Relaxed structures from a DFT study of a vacancy of S next to a vacancy of S in ZnS (F-43m)

They can include metastable forms, forms that only their symmetry keeps from distorting, and reference structures, such as a clean host or a free molecule. Many lattices were held, and may come from another functional. Learned potentials proposed many of the starting structures, and made any amorphous part.

A supercell with the defect (106 S and 108 Zn atoms, charge -2), relaxed in r2SCAN:
214
Lattice="0 16.1704 0 -16.1704 0 0 0 0 16.1704" pbc="T T T"
Zn -10.768 0.009 0.007
Zn -0.007 0.009 -0.001
Zn -13.468 2.714 0.022
Zn -0.025 5.407 0.002
Zn -2.713 8.072 0
Zn -10.764 10.759 0.003
Zn -5.397 10.756 0.005
Zn -0.006 10.763 0.014
Zn -13.472 13.47 0.006
Zn -8.072 13.464 0.012
Zn -2.711 13.469 0.006
S -9.417 1.365 1.339
S -4.033 1.352 1.323
S -6.733 4.045 1.342
S -9.42 6.737 1.343
S -6.729 14.833 1.346
S -14.825 1.354 1.358
S -12.094 4.053 1.36
S -1.372 4.057 1.352
S -14.821 6.739 1.366
S -4.059 6.728 1.352
S -12.114 9.417 1.366
S -6.731 9.403 1.372
S -1.356 9.416 1.365
S -14.818 12.116 1.36
S -9.42 12.109 1.367
S -4.048 12.112 1.363
S -12.12 14.819 1.356
S -1.347 14.818 1.351
Zn -13.462 0.009 2.712
Zn -8.063 0.034 2.71
Zn -2.706 0.005 2.697
Zn -10.715 2.725 2.739
Zn -5.368 2.691 2.697
Zn -0.025 2.707 2.7
Zn -13.444 5.397 2.719
Zn -8.083 5.392 2.716
Zn -2.738 5.381 2.735
Zn -10.753 8.068 2.721
Zn -0.032 8.062 2.742
Zn -8.076 10.747 2.728
Zn -2.719 10.743 2.732
Zn -13.473 10.759 2.716
Zn -10.764 13.472 2.716
Zn -5.397 13.47 2.719
Zn -0.006 13.461 2.712
Zn -5.421 8.011 2.757
S -12.11 1.367 4.044
S -6.716 1.368 4.046
S -1.364 1.356 4.048
S -14.834 4.058 4.037
S -9.418 14.838 4.044
S -9.339 4.022 4.105
S -4.079 4.04 4.075
S -6.727 6.64 4.123
S -12.068 6.708 4.092
S -1.418 6.744 4.099
S -14.816 9.407 4.068
S -9.398 9.383 4.093
S -4.078 9.395 4.08
S -12.114 12.109 4.058
S -6.731 12.103 4.072
S -1.356 12.11 4.059
S -14.82 14.82 4.052
S -4.046 14.829 4.051
Zn -0.022 0.004 5.391
Zn -10.689 0.091 5.406
Zn -5.354 0.065 5.419
Zn -13.479 2.713 5.382
Zn -2.759 2.671 5.422
Zn -0.028 5.392 5.401
Zn -13.44 8.063 5.413
Zn -0.032 10.733 5.413
Zn -10.753 10.754 5.408
Zn -13.454 13.479 5.405
Zn -8.063 13.492 5.4
Zn -2.714 13.475 5.404
Zn -10.667 5.365 5.461
Zn -8.051 8.005 5.471
Zn -2.902 7.96 5.516
Zn -5.421 10.719 5.465
Zn -7.618 3.019 5.552
Zn -5.727 4.956 5.607
S -14.834 1.358 6.729
S -9.307 1.49 6.676
S -12.128 4.044 6.731
S -1.376 4.058 6.734
S -14.826 6.737 6.739
S -1.417 9.376 6.732
S -14.821 12.109 6.736
S -9.42 12.133 6.738
S -4.059 12.124 6.747
S -1.378 14.846 6.746
S -12.09 14.861 6.716
S -6.735 14.851 6.732
S -4.158 1.467 6.793
S -4.337 6.629 6.848
S -12.067 9.383 6.768
S -6.727 9.354 6.835
S -9.247 6.583 6.891
Zn -2.778 0.096 8.035
Zn -5.924 3.35 7.976
Zn -8.077 0.082 8.056
Zn -10.767 2.673 8.052
Zn -0.027 2.719 8.075
Zn -13.465 5.392 8.083
Zn -2.773 5.41 8.066
Zn -10.666 8.014 8.111
Zn -0.028 8.075 8.084
Zn -2.738 10.741 8.095
Zn -13.444 10.756 8.078
Zn -8.083 10.759 8.084
Zn -10.762 13.496 8.075
Zn -5.408 13.498 8.083
Zn -0.025 13.473 8.068
Zn -13.485 16.166 8.064
Zn -7.73 5.155 8.31
Zn -5.73 7.871 8.523
S -6.755 1.482 9.349
S -12.135 1.338 9.412
S -1.369 1.368 9.421
S -14.825 4.049 9.426
S -4.107 4.086 9.387
S -12.128 6.744 9.43
S -1.376 6.742 9.418
S -14.833 9.438 9.418
S -4.078 9.402 9.435
S -12.094 12.115 9.423
S -6.733 12.134 9.431
S -1.371 12.123 9.419
S -14.827 14.813 9.42
S -9.416 14.858 9.406
S -4.055 14.859 9.414
S -9.524 4.018 9.454
S -9.339 9.371 9.454
Zn -5.936 5.491 10.107
Zn -7.614 7.925 10.455
Zn -5.417 0.103 10.69
Zn -2.756 2.754 10.722
Zn -10.785 -0.001 10.764
Zn -0.01 0.023 10.753
Zn -13.457 2.713 10.763
Zn -8.143 2.7 10.774
Zn -10.763 5.423 10.799
Zn -0.028 5.4 10.756
Zn -13.478 8.092 10.762
Zn -2.761 8.053 10.805
Zn -10.715 10.737 10.751
Zn -5.367 10.779 10.785
Zn -0.025 10.775 10.769
Zn -13.468 13.453 10.762
Zn -8.073 13.5 10.756
Zn -2.708 13.506 10.755
S -6.755 4.126 11.991
S -4.158 6.681 12.007
S -9.305 6.8 11.984
S -9.457 1.335 12.14
S -14.821 1.361 12.115
S -4.055 1.377 12.099
S -12.133 4.064 12.136
S -1.37 4.055 12.107
S -14.834 6.746 12.117
S -12.11 9.431 12.109
S -6.715 9.431 12.109
S -1.364 9.427 12.12
S -14.825 12.117 12.122
S -9.417 12.137 12.111
S -4.032 12.153 12.124
S -12.132 14.815 12.122
S -1.346 14.837 12.117
S -6.726 14.871 12.086
Zn -2.713 0.026 13.45
Zn -5.417 2.786 13.371
Zn -8.077 5.419 13.391
Zn -2.779 5.442 13.379
Zn -10.688 8.069 13.383
Zn -5.353 8.056 13.409
Zn -8.063 10.766 13.443
Zn -5.399 13.502 13.448
Zn -13.478 0.009 13.466
Zn -8.078 0.009 13.467
Zn -10.784 2.712 13.476
Zn -0.011 2.723 13.452
Zn -13.484 5.411 13.479
Zn -0.022 8.085 13.471
Zn -13.462 10.763 13.467
Zn -2.705 10.778 13.47
Zn -10.768 13.469 13.467
Zn -0.007 13.476 13.467
S -12.132 1.354 14.83
S -6.725 1.39 14.775
S -1.347 1.359 14.809
S -14.827 4.055 14.832
S -9.415 4.07 14.787
S -4.056 4.061 14.786
S -6.735 6.743 14.794
S -1.378 6.73 14.8
S -12.089 6.759 14.784
S -14.82 9.423 14.826
S -9.418 9.431 14.808
S -4.046 9.425 14.817
S -12.12 12.119 14.826
S -6.729 12.13 14.814
S -1.347 12.124 14.828
S -14.822 14.823 14.823
S -9.423 14.819 14.827
S -4.042 14.832 14.814
Zn -5.399 0.028 16.144
Zn -8.073 2.72 16.145
Zn -2.709 2.721 16.14
Zn -10.762 5.401 16.149
Zn -5.408 5.393 16.147
Zn -13.453 8.07 16.166
Zn -8.063 8.076 16.154
